Simulation summary

When the band of the antisymmetric deformation of CH3 bonded to Si (6 modes per cell) at the reacting site after the step O-H* + SiMe3(NMe2) → O-SiMe3* + HNMe2 on α-quartz SiO2(10-10) with 7.6 vicinal silanols per nm² (1.3 nm² cell) is calculated with DFT (PBEsol) (remark: not checked against measurements; the product may have lower forms; rough, from few k-points), the IIR per cell (in-plane, x + y) is 8.4 km/mol.